First-principles data

gas-phase DI process e⁻ + TiCl(OH) → 2e⁻ + TiCl⁺ + OH by B2GP-PLYP-D3(BJ)//ωB97X-D3(BJ) (remark: not checked against measurements) -> thermochemical threshold energy at 0 K 12.30 eV
gaseous In(EtCp)Me, name: (ethylcyclopentadienyl)(methyl)indium by binary-encounter-Bethe (BEB) theory on Hartree-Fock orbitals with an ωB97M-V threshold (remark: not checked against measurements) -> electron-impact ionization rate coefficient (Maxwellian electrons, kT = 2 eV) 1.6e-15 m³/s, electron-impact ionization rate coefficient (Maxwellian electrons, kT = 3 eV) 8.5e-15 m³/s, electron-impact ionization rate coefficient (Maxwellian electrons, kT = 5 eV) 4.1e-14 m³/s, electron-impact ionization rate coefficient (Maxwellian electrons, kT = 10 eV) 1.8e-13 m³/s
amorphous indium gallium zinc oxide with an atomic ratio of In:Ga:Zn = 1:3:6, Zn atom (bonded to 4 O at 1.94 to 2.05 Å), defect-free, melt-quenched sample 4 by LAK on r²SCAN geometries (remark: such values missed their lab check; a learned potential made the glass) -> quadrupole coupling C_Q of ⁶⁷Zn 17.4 MHz
cubic Mo (space group #229), Cl bound to a monovacancy by PBEsol on rescaled r²SCAN geometries (remark: not checked against measurements) -> log10 of the vacancies per host atom needed to trap half of the Cl (100 °C) -83.5, log10 of the vacancies per host atom needed to trap half of the Cl (400 °C) -46.6, log10 of the vacancies per host atom needed to trap half of the Cl (800 °C) -29.5
amorphous In-Ga-Zn oxide (In:Ga:Zn = 3:1:2), O atom (bonded to 2 In and 1 Ga; 3.05 Å from the defect) at interstitial H (charge -1; as H on metal; nearest metals In at 1.7 Å, In at 3.1 Å, In at 3.3 Å, Ga at 3.6 Å and Zn at 3.7 Å) by LAK on r²SCAN geometries (remark: such values missed their lab check; a learned potential made the glass; usually not the lowest form at this charge) -> quadrupole coupling C_Q of ¹⁷O 4.76 MHz
an isolated pair of neutral Nb and Xe atoms, lowest electronic state found, relative to the separate atoms by scalar-relativistic CCSD(T) (remark: not checked against measurements) -> interaction energy (2.4 Å apart) 0.994 eV, interaction energy (2.6 Å apart) 0.261 eV, interaction energy (2.8 Å apart) -0.020 eV, interaction energy (3 Å apart) -0.105 eV
amorphous Ga-Zn oxide (Ga:Zn = 2:1), Zn atom (bonded to 4 O; 2.55 Å from the defect) at interstitial H (charge -1; as a hydroxyl; nearest metals Zn at 2.6 Å, Zn at 2.6 Å, Zn at 2.6 Å, Zn at 2.7 Å and Zn at 2.7 Å) by LAK on r²SCAN geometries (remark: such values missed their lab check; a learned potential made the glass; metals trap two of the electrons, and in HSE06 such forms are almost never as stable as charge +1; includes a lasting rearrangement of the glass) -> quadrupole coupling C_Q of ⁶⁷Zn -21.8 MHz
Br-terminated Si(111) with one Br per top-layer Si atom, etch step (*Si)2SiBr2 + HBr(g) → (*Si)SiBr3 + *SiH (HBr breaking the Si-Si back bond; once the site has reacted with 1 HBr), cell area 1.15 nm² by r²SCAN+rVV10 (remark: includes the strain of a crowded layer; other bonds change too; the saddle covers only a later part of the step) -> zero-point correction to the activation barrier (from the adsorbed state) -0.10 eV, zero-point correction to the transition-state energy (relative to the separated reactants) -0.07 eV
non-crystalline Ga-Zn oxide of metal composition Ga:Zn = 1:5, O atom (neighbours Zn at 1.96 Å (which has 4 O), Zn at 1.98 Å (4 O), Zn at 1.98 Å (4 O), Zn at 2.13 Å (4 O); 2.45 Å from the defect) with the most spin in its sphere at interstitial H (charge 0; as H on metal; nearest metals Zn at 1.7 Å, Zn at 1.7 Å, Ga at 2.9 Å, Zn at 3.0 Å and Zn at 3.1 Å) by LAK on r²SCAN geometries (remark: a learned potential made the glass; the structure isn't a minimum in HSE06; this form is never the stable one in HSE06) -> net s spin on the atom (in its PAW sphere) 0.005 electrons, net p spin on the atom (in its PAW sphere) 0.150 electrons
gaseous Rh(C5Me5)(CO)2, name: dicarbonyl(pentamethylcyclopentadienyl)rhodium by ωB97M-V//ωB97X-D3(BJ) (remark: not checked against measurements) -> vertical ionization energy 6.79 eV, adiabatic ionization energy 6.52 eV, adiabatic electron affinity 0.27 eV, anion vertical detachment energy 1.05 eV
regular-density glassy SiO₂ (structure created by bond switching), one Ne atom, transition state at a single cell's bottleneck: centre to nearest atom of the empty glass 2.23 Å, ring composition 7 Si and 7 O, shortest guest–glass separation Ne···O 2.44 Å by r²SCAN+rVV10 (remark: the glass is a bond-switching model) -> Bader charge of Ne -0.03 e, largest displacement of an atom of the glass 0.22 Å, strain energy of the glass 0.09 eV
freestanding Hf₀.₅Zr₀.₅O₂ membrane with (001) faces and 3 cation layers, derived from the polar oIII polymorph (Pca2_1), polar axis c, Hf and Zr in alternate planes, 1×2 cell, with 1 × (O²⁻ added on the positive face and O²⁻ taken off on the negative face) per 53 Å² cell, faces named by its polarization as cut by r²SCAN+rVV10 (remark: not checked against measurements; the film left that phase as it relaxed, and what it became depends on the search; the k-mesh can miss a band edge) -> ionisation energy (polarization's positive face) 7.84 eV, ionisation energy (polarization's negative face) 7.40 eV, electron affinity (polarization's positive face) 3.58 eV, electron affinity (polarization's negative face) 3.14 eV, calculated band gap (counting any surface states) 4.26 eV
loss of Cl⁻ from GaCl(AsH₃) on gas-phase electron attachment to leave neutral Ga(AsH₃) by r²SCAN-D4//ωB97X-D3(BJ) (remark: not checked against measurements) -> thermochemical threshold energy at 0 K 1.08 eV
thermal Ir ALD process (precursor: Ir(CH2CHCHCH2)(C5H5), reactant: O₂, substrate: Ir(111)), doses: 10 Pa for 2 s then 100 Pa for 10 s, with 5 s purges by a mean-field microkinetic model on RPBE//rev-vdW-DF2 (worse than guessing on published processes) (remark: this model missed its lab check; the model has no sink for the precursor's carbon, so any that stays limits growth; etching; that may be false, as this functional puts deposition too far uphill; etching may be this functional's error) -> net Ir growth per cycle (100 °C) -40 atoms/nm², net Ir growth per cycle (200 °C) -1300 atoms/nm², net Ir growth per cycle (300 °C) -12000 atoms/nm², net Ir growth per cycle (400 °C) -49000 atoms/nm²
3C-GaP, hydrogen at an interstitial site (Hᵢ), charge 0, spin 1/2, about C3v symmetry, nucleus: P with 4 Ga at 2.35 to 2.36 Å, 4.52 Å from the atom with the most spin, mean of 6 alike by PBEsol on HSE06 geometries (remark: this charge is never the stable one; the isotropic part lacks core polarization; in a test radical the isotropic part was over 25% off the all-electron value) -> isotropic ³¹P hyperfine coupling a 12.1 MHz, axial ³¹P hyperfine coupling b (A∥ = a + 2b) 2.07 MHz
Si₂₈B₂₄N₅₄C₈H₁₀ model of amorphous SiBCN with 8 at.% hydrogen, reaction Si-N + HF → Si-F + H-N of one molecule with one Si-N bond, at one 1.86 Å bond picked for a low transition state, with the attacked Si bonded to 3 N and 1 C, and the leaving N to 3 Si at angles of 107° and 119° to the bond, in the product by r²SCAN+rVV10 (remark: the glass is a bond-switching model; the attacked bond doesn't fully break) -> Bader charge of the attacked Si 3.02 e, Bader charge of the leaving N -1.93 e, Bader charge of the molecule's F -0.89 e, Bader charge of the transferred H 0.43 e
bare NiSi(010), in the setting Pnma, whose b is the shortest axis, surface Si atom (bonded to 4 Ni and Si, and to Si of the adsorbate; 0.1 Å above the adsorbate-free surface's top heavy atom) beside reacted SiBr4 (split into Br3Si (on Ni and Si) and Br (on Si)), coverage 0.89 per nm² by RPBE ΔSCF on r²SCAN+rVV10 geometries (remark: its lab check passed, but had no case like this; the thin slab distorts; the surface is metastable, as it has a lower form; other products may be lower) -> core-level Si 2p3/2 binding energy (from the Fermi level, calibrated to one measured line) 99.38 eV, core-level Si 2p3/2 binding-energy shift (relative to the substrate's own line) -0.30 eV
monoclinic ZrO₂, arsenic substitutional on zirconium (AsZr), charge 0, spin 1/2, about C1 symmetry, nucleus: As with 4 O at 1.78 to 2.15 Å, part of the defect and with the most spin by PBEsol on HSE06 geometries (remark: this charge is never the stable one) -> quadrupole coupling eQVzz/h of ⁷⁵As -72.8 MHz, net spin on the atom (in its Voronoi cell) 0.309 electrons
gas-phase reaction ZnH(NEtMe) → ZnH(NHMe) + C2H4 by r²SCAN-D4//PBE0-D3(BJ) (remark: not checked against measurements) -> activation enthalpy at 298 K (one step) 258.0 kJ/mol
RuCl(CO)3 adsorbed on Ru(0001) by RPBE//rev-vdW-DF2 (remark: the same calculation in rev-vdW-DF2 missed its lab check) -> formation energy (against Ru(s), CH4(g), H2O(g), HCl(g) and H2(g)) 3.95 eV
amorphous indium gallium zinc oxide with an atomic ratio of In:Ga:Zn = 1:3:2, O atom (bonded to 2 Ga and 1 Zn at 1.88 to 1.98 Å), defect-free, melt-quenched sample 2 by HSE06 on r²SCAN geometries (remark: such values missed their lab check; a learned potential made the glass) -> quadrupole coupling C_Q of ¹⁷O 4.67 MHz
clean (0001) surface of cobalt, S atom (in CH3S; bonded to C, and to 3 Co of the surface) of reacted MeSH (split into CH3S (on Co) and H (on Co)), 1.19 nm⁻² coverage by r²SCAN on r²SCAN+rVV10 geometries (remark: other products may be lower) -> Bader charge of S (ground state) -0.46 e, Bader charge of S (with the core hole, counting its charge) -0.41 e, adsorbate's gain of Bader electrons with the core hole (which overstates the charge transfer) 0.81
the transition state of the gas-phase protolysis MoOCl4 + (CH3)3CNH2 → MoO((CH3)3CNH)Cl3 + HCl, singlet path by ωB97X-D3(BJ) -> H-Cl distance (forming bond) 1.43 Å, H-Cl Mayer bond order (forming bond) 0.69
AlN (wurtzite), Zn content 4.17% and Ge content 4.17% of cation sites, no applied stress, one SQS realization with cell contents Al₄₄Zn₂Ge₂N₄₈ by r²SCAN+rVV10 -> mean Born effective charge of Al (perpendicular to c) 2.54 e, mean Born effective charge of Al (along c) 2.69 e, mean Born effective charge of Zn (perpendicular to c) 1.73 e, mean Born effective charge of Zn (along c) 1.88 e, mean Born effective charge of Ge (perpendicular to c) 2.98 e, mean Born effective charge of Ge (along c) 3.21 e
amorphous indium gallium zinc oxide with an atomic ratio of In:Ga:Zn = 4:2:3, O atom (neighbours Ga at 1.87 Å (which has 4 O), In at 2.04 Å (5 O), In at 2.19 Å (6 O)), quenched sample no. 1, free of defects, convolved with a 1 eV broadening function, energies calibrated on the observed peak of ZnO by r²SCAN with a full core hole (remark: such values missed their lab check; a learned potential made the glass) -> onset of the O K-edge absorption (where the cross-section reaches 0.25 Mb) 532.12 eV, centroid of the O K-edge absorption (over 528 to 548 eV) 538.48 eV, peak energy of the O K-edge absorption (1st of 2 peaks) 534.3 eV, peak energy of the O K-edge absorption (2nd of 2 peaks) 537.1 eV
HfVSi (space group P4/nmm), r2SCAN structure by PBEsol + Boltzmann transport with a constant mean free path (remark: the same calculation in r2SCAN missed its lab check; so anisotropic that a polycrystal's value can lie far from the mean) -> ordinary weak-field Hall coefficient at 295 K (negative if electron-like) (field along a) 2.07 ×10⁻¹⁰ m³/C, ordinary weak-field Hall coefficient at 295 K (negative if electron-like) (field along c) 0.618 ×10⁻¹⁰ m³/C, ordinary weak-field Hall coefficient at 295 K (negative if electron-like) (averaged over directions) 1.59 ×10⁻¹⁰ m³/C
solid Al(C9H15N2)(Me)2 (C9H15N2 has SMILES CC(C)(C)NCc1ccc[n-]1), molecular crystal, space group P21/c, Z = 4 in the primitive cell by rev-vdW-DF2 (remark: this method missed its lab check on differences between like compounds; this functional's sublimation energies depend on the pseudopotentials) -> static sublimation energy (no vibrations) 118.4 kJ/mol, sublimation enthalpy at 298 K (estimated as the static energy minus 2RT) 113.5 kJ/mol, energy to separate the crystal into unrelaxed molecules 129.3 kJ/mol, energy change of a free molecule on relaxing from its shape in the crystal -10.9 kJ/mol
low-density amorphous structure of InGaZnO₄ at 5.53 grams per cubic centimetre, O atom (bonded to 2 Ga and 1 Zn at 1.87 to 1.99 Å), defect-free, melt-quenched sample 4 by r2SCAN (remark: such values missed their lab check; a learned potential made the glass) -> quadrupole coupling C_Q of ¹⁷O 3.73 MHz, field-gradient asymmetry η 0.69
Ruddlesden-Popper form of Sr₃Ti₂O₇, (001) film clamped to the lattice of SrMoO3, space group Cmc21, the ideal Ruddlesden-Popper cell's axes a ≤ b by LDA (remark: the same calculation in PBEsol on the r2SCAN+rVV10 structure missed its lab check; functionals give different space groups) -> optical permittivity along a 5.42, optical permittivity along b 5.42, optical permittivity along c 5.29
reactant complex of the gas-phase reaction Zr(N(CH3)2)4 + SiH3NHSiH3 → Zr(N(SiH3)2)(N(CH3)2)3 + HN(CH3)2, singlet; second reactant: a molecular model of an imide bridge; surface modeled: silicon nitride by ωB97X-D3(BJ) -> Zr-N distance (bond that the reaction breaks) 2.22 Å, Zr-N Mayer bond order (bond that the reaction breaks) 0.51, H-N distance (bond that the reaction breaks) 1.01 Å, H-N Mayer bond order (bond that the reaction breaks) 0.89, Zr-N distance (bond that the reaction forms) 2.39 Å, Zr-N Mayer bond order (bond that the reaction forms) 0.34
tetragonal (P42/nmc) Hf0.5Zr0.5O2 with Zn on 3.12% of the cation sites and compensating vacancies on 1.56% of the O sites, clamped to the polar phase's (111) plane at -2% biaxial strain, in its own lowest orientation, one quasi-random Zr16Hf15ZnO63 cell by r²SCAN+rVV10 (remark: the tetragonal cell is distorted, and is tetragonal only on average) -> mean Bader charge of Zn 1.36 e, mean Bader charge of Hf 2.73 e, mean Bader charge of Zr 2.69 e, mean Bader charge of O -1.35 e
a-Si₃N₄ with 4.3 NH₂/nm² and 4.3 NH/nm², reaction N-H* + MoCl5 → N-MoCl4* + HCl at a full inhibitor layer of acetic acid (bound by AcOH + NH2* → C2H3O2* + NH3; 4.3 per nm²), less one molecule per cell,, at a gas pressure of 10 Pa, in a 1.16 nm² simulation cell by transition-state theory on HSE06-D3(BJ)//r²SCAN+rVV10 (remark: not checked against measurements; a higher saddle may lie on the way; from a constrained structure, not a true saddle; its edge-sharing tetrahedra may be unusually reactive; one patch of a glass that a learned potential made; the by-product is still bonded; the slab has a lower form; with estimated vibrations) -> log10 of the reverse rate constant in s⁻¹ (400 °C) 9.5